DFT results

Task: estimate the PBEsol result for the (001) surface of MnAs in Pnma (6.0 Å film).
Answer: work function 4.87 eV

Task: estimate the PET-OMat-S (machine-learned potential) result for IrCoGe2 in P21, no. 4.
Answer: bulk modulus 114 GPa